DFT results

In the lab, Ni2B (tetragonal, I4/mcm) shows a formation enthalpy of -63.8 kJ/mol (298 K). PET-OMat-S (machine-learned potential) gives dinickel boride (space group P6₃/mmc, No. 194) a formation energy of -0.10 eV per atom.

HSE06 hybrid DFT gives MgZn3S2SeTe (space group Pm) a calculated band gap of 1.80 eV.

Experimentally, ZnSe (zincblende, F-43m) has a band gap of 2.67 eV. r2SCAN meta-GGA predicts that zinc selenide (space group P3m1, No. 156) has a calculated band gap of 1.89 eV.

DFT (PBEsol) predicts that θ-tantalum nitride (space group P6̄m2, No. 187) has a density of states within about 0.2 eV of the Fermi level of 0.035 states/eV per atom.

r2SCAN meta-GGA predicts that PbSn₂Te₃ (space group Immm, No. 71) (remark: without LO-TO splitting) has a highest zone-center phonon of 108 cm⁻¹.

DD-r2SCANH predicts that Rb2CdFCl3 (space group Immm) has a calculated band gap of 7.17 eV.

PBEsol+SOC gives W₂MoPd (space group P4/mmm, No. 123) a density of states within about 0.2 eV of the Fermi level of 0.912 states/eV per atom and a mean Fermi velocity of 3.400 10⁵ m/s.

HSE06 hybrid DFT predicts that MgZn3S4 (space group P3m1) (on the lattice of MgCd3S4) has a lowest optical phonon at the zone centre (negative if imaginary) of 55.94 cm⁻¹.

HSE06 hybrid DFT predicts that In4AlAs3Sb2 (space group Imm2) has a volume of 29.8 Å³ per atom.

PET-OMat-S (machine-learned potential) gives HfNi2Si2 (space group I4/mmm) a lowest optical phonon at the zone centre (negative if imaginary) of 132.2 cm⁻¹.

HSE06 hybrid DFT gives Nb₃Pd (space group Pm3̄n, No. 223) a density of states within about 0.2 eV of the Fermi level of 0.731 states/eV per atom.

PBEsol+SOC predicts that Al6WO12 (space group R-3) (remark: doubtful) has an electron effective mass of 7.23 electron masses.

SCAN+rVV10 predicts that BaAg₂SiS₂Te₂ (space group C2, No. 5) has a volume of 26.8 Å³ per atom.

r2SCAN meta-GGA gives ZnHgSeTe (space group P3m1, No. 156) (-1.5% biaxial strain in the (001) plane) a strain normal to the (001) plane of 1.036 %.

LAK gives MnNi₃S₄ (space group P4̄3m, No. 215) (-2.25% biaxial strain in the (110) plane, other dimensions held) a calculated band gap of 0.00 eV.

rVV10 predicts that Ti₂Hg (space group I4/mmm, No. 139) has a volume of 18.7 Å³ per atom.

DFT (PBEsol) gives Cd₂HgIn₃Sb₃S₃ (space group Cm, No. 8) a transverse speed of sound in a polycrystal of 1.748 km/s and an elastic Debye temperature of 188.0 K.

r2SCAN+D3(BJ)-ATM predicts that FrGaO₂ (space group I4̄2d, No. 122) (-3.6% biaxial strain in the (001) plane, other dimensions held) has a calculated smallest direct gap of 4.097 eV.

r2SCAN meta-GGA predicts that BeCdGeS3O (space group P1) (-2% biaxial strain in the (010) plane) has an energy relative to the unstrained cell of 5.471 meV/atom and a mean in-plane stress, positive in tension of -2.370 GPa.

DFT (PBEsol) predicts that Ca₄AuCu (space group I422, No. 97) has a density of states within about 0.2 eV of the Fermi level of 0.732 states/eV per atom.

PET-OMAD-S (machine-learned potential) gives BaMgPd₂Cd₂ (space group P3̄m1, No. 164) (remark: without LO-TO splitting) a highest zone-center phonon of 196 cm⁻¹.

HSE06 hybrid DFT gives MgAgAl₄ (space group C2/m, No. 12) a formation energy of 0.01 eV per atom.

optB86b-vdW gives MgLaY (space group I4mm, No. 107) (remark: doubtful: it includes the strain energy of another functional's geometry) a formation energy of -0.05 eV per atom.

HSE06 hybrid DFT gives TaNb₂TiN₄ (space group P3m1, No. 156) (on the lattice of TaNb2VN4) a calculated band gap of 0.00 eV.